Calculated properties

PBEsol on r²SCAN+rVV10 geometries predicts that a ferroelectric Pca2_1 Hf<sub>0.5</sub>Zr<sub>0.5</sub>O<sub>2</sub>(001) film sandwiched between Ti-terminated TiN(111) electrodes under short-circuit conditions (8 cation planes thick, ordered alloy, rock-salt TiN strained to fit the film, abrupt single-domain model, polarization counted from cubic fluorite, with 1/2 F added for each outermost cation at its top interface) (remark: not checked against measurements) has an energy difference between the polarities (polarized up minus down) of -0.11 J/m².

r²SCAN predicts that an In atom (neighbours O at 2.02, 2.08, 2.10, 2.27 and 2.35 Å; nearest metal In at 3.28 Å; 6.81 Å from the defect) at an O vacancy holding one H (charge 0; as H on metal; the missing O was bonded to 2 In and 1 Zn; nearest metals In at 1.8 Å, In at 2.0 Å, In at 2.6 Å, Ga at 3.2 Å and Ga at 3.3 Å) in amorphous InGaZnO4 (cooled at 270 K/ps) (remark: a learned potential made the glass; this form is never the stable one in HSE06) has a net s spin on the atom (in its PAW sphere) of 0.002 electrons, a net p spin on the atom (in its PAW sphere) of 0.001 electrons and a net d spin on the atom (in its PAW sphere) of 0.000 electrons.

transition-state theory on r²SCAN+rVV10 gives the reaction Ru(cymene)(chd) → C16H21Ru* + H* (by C-H scission; Ru(cymene)(chd) = (1,3-cyclohexadiene)(p-cymene)ruthenium) at a full inhibitor layer of bis(dimethylamino)dimethylsilane (bound by SiMe2(NMe2)2 → SiC6H17N2* + ½ H2; 1.9 per nm²) on pristine Ru(0001) (10 Pa gas pressure, 1.57 nm² cell) (remark: not checked against measurements; an unconfirmed saddle; the inhibitors move aside, over an unknown barrier; with estimated vibrations) a Arrhenius activation energy of the reaction from the adsorbed state (250 °C) of 1.76 eV, a log10 of the prefactor of the reaction from the adsorbed state in s⁻¹ (250 °C) of 12.3, a log10 of the rate constant of the reaction from the adsorbed state in s⁻¹ (250 °C) of -4.6, a log10 of the reverse rate constant in s⁻¹ (250 °C) of 6.0 and a log10 of the reaction probability per collision (250 °C) of -17.1.

r²SCAN+rVV10//rev-vdW-DF2 predicts that the surface reaction HN(CH<sub>3</sub>)<sub>2</sub>_ads → N(CH<sub>3</sub>)<sub>2</sub>_ads + H_ads on NiAl(110), Al/Ni termination (remark: not checked against measurements) has a reaction energy (each species adsorbed separately) of 0.36 eV.

r²SCAN predicts that one additional Cl atom incorporated in an amorphous Ru<sub>50</sub>Ta<sub>50</sub> matrix (in one cell, at the most stable site, with nearby atoms Ta 2.48, Ru 2.49, Ta 2.49, Ta 2.51, Ta 2.59 Å away) (remark: a learned potential made the glass) has a Bader charge of Cl of -0.88 e, a rough partial volume of Cl of 17.8 Å³ and a largest displacement of a host atom (one of Ta) of 1.18 Å.

HSE06-D3(BJ)//r²SCAN+rVV10 predicts that the reaction Mo(C6H6)2 → Mo(C6H6)* + C6H6 on hydroxylated m-ZrO<sub>2</sub>(-111) with 4.5 bridging OH/nm² (simulation cell cross-section 1.33 nm²) (remark: not checked against measurements; a structure isn't fully relaxed) has a reaction energy (from the separated reactants to the separated products) of -0.38 eV.

transition-state theory on optB88-vdW//r²SCAN+rVV10 gives MoF6 adsorbed on bare TiSi<sub>2</sub> (C54) (001) (simulation cell cross-section 1.57 nm²) (remark: not checked against measurements; a lower, reacted state exists; includes a rearrangement of the surface; the adsorbed molecule has a nearly broken bond; the slab has a lower form) a Arrhenius activation energy of molecular desorption (250 °C) of 4.06 eV, a log10 of the rate constant of molecular desorption in s⁻¹ (150 °C) of -30.4, a log10 of the rate constant of molecular desorption in s⁻¹ (250 °C) of -21.2, a log10 of the rate constant of molecular desorption in s⁻¹ (350 °C) of -14.9 and a log10 of the rate constant of molecular desorption in s⁻¹ (450 °C) of -10.4.

scalar-relativistic Hartree-Fock predicts that a single gas-phase pair of neutral Cl and Os atoms (head-on approach along the lowest potential curve found, at the stated c.m. energy) (remark: not checked against measurements; lacks spin-orbit coupling, which matters here) has a distance of closest approach (at 1 eV) of 1.822 Å, a distance of closest approach (at 3 eV) of 1.732 Å, a distance of closest approach (at 10 eV) of 1.553 Å, a distance of closest approach (at 30 eV) of 1.335 Å and a distance of closest approach (at 100 eV) of 1.066 Å.

r²SCAN predicts that a Ga atom (with a share of the trapped electrons; neighbours O at 1.90, 1.90, 2.00 and 2.16 Å; nearest metal In at 2.65 Å; 3.3 Å from the defect) at interstitial H (charge -1; as a hydroxyl; nearest metals Ga at 2.5 Å, Ga at 2.5 Å, Ga at 2.5 Å, In at 2.5 Å and Ga at 3.1 Å) in amorphous oxide of In and Ga in the atomic ratio 1:1 (remark: a learned potential made the glass; metals trap two of the electrons, and in HSE06 such forms are almost never as stable as charge +1; includes a lasting rearrangement of the glass) has a gain of s electrons in the atom's sphere (relative to the same atom without the defect) of 0.05.

r²SCAN predicts that an O atom (neighbours Ga at 1.86 Å (which has 3 O), Ga at 1.96 Å (4 O), In at 2.17 Å (6 O), Zn at 2.34 Å (5 O); 3.02 Å from the defect) at an O vacancy (charge +1; the missing O was bonded to 1 In, 2 Ga and 1 Zn; nearest metals Ga at 1.8 Å, Zn at 2.3 Å, Ga at 2.4 Å, In at 2.5 Å and Ga at 3.6 Å) in amorphous In-Ga-Zn oxide (In:Ga:Zn = 1:2:1) (remark: not checked against measurements; a learned potential made the glass; this form is never the stable one in HSE06) has an isotropic ¹⁷O hyperfine coupling of -41.0 MHz, a principal ¹⁷O hyperfine value (smallest in size) of -29.8 MHz, a principal ¹⁷O hyperfine value (middle in size) of -30.0 MHz and a principal ¹⁷O hyperfine value (largest in size) of -63.1 MHz.

r²SCAN+rVV10 predicts that CH<sub>4</sub> on Si(100)-(2×1) with each dimer atom capped by a single H (coverage 0.85 × 10¹⁴ cm⁻², molecular state) has a net Bader charge on the adsorbate of -0.01 e and a vacuum level shift on adsorption of -0.04 eV.

r²SCAN gives C at the coincidence interface of Cu(111) with Al-terminated wurtzite AlN(0001) (one solute atom per 0.72 nm², matched at 13:9 surface cells, rotated by 13.9°, AlN strained by -2.2% and -2.2%) (remark: this method missed its lab check; an idealized interface, with no sites tried inside the AlN; the conductor would break within itself first) a Rice-Wang change in the work of separation per solute atom (negative if embrittling) (solute on the Cu fracture surface) of 0.45 eV and a change in the work of separation per area (solute on the Cu fracture surface) of 0.10 J/m².